r2SCAN+rVV10 predicts that HfZrCoSi2 (C2/m) has a volume of 15.5 Å³/atom.
HSE gives SnSO5 (C2/c) a volume of 13.3 Å³/atom.
r²SCAN predicts that MnSn4Te4Se (I4) has a volume of 30.3 Å³/atom.
GGA-PBEsol predicts that Ac4Se2TeSH4 (C2/m) has a volume of 21.6 Å³/atom.
SevenNet-l3i5+D3(BJ) (machine-learned potential) gives BaAg2SnS3Te (P1) a volume of 26.0 Å³/atom.
r²SCAN predicts that Y4ZnAl3 (P4/mmm) has a volume of 23.2 Å³/atom.
DFT-LDA predicts that ordered Ta0.5Nb0.5 (R-3m) has a volume of 18.0 Å³/atom.
GGA-PBEsol gives La3SmN4 (Pm-3m) a volume of 17.5 Å³/atom.
GGA-PBEsol gives Hf2BN (Cmcm) a volume of 12.1 Å³/atom.
r²SCAN predicts that Ca3Sb2P (P63) has a volume of 29.9 Å³/atom.
GGA-PBEsol predicts that BaMo3Se3 (P63/m) has a volume of 21.6 Å³/atom.
r²SCAN predicts that ZrTi3V2C6 (C2/m) has a volume of 10.2 Å³/atom.